Computed values

At the DFT-r2SCAN level, ThAl (Cmcm) (ε_[100] = +2.4%, uniaxial) shows a V/N of 27.2 Å^3/atom.